{"formula": "HfTiSi", "sg": "P4/nmm", "xc": "RPA@r2SCAN", "formation energy [eV/atom]": -0.69}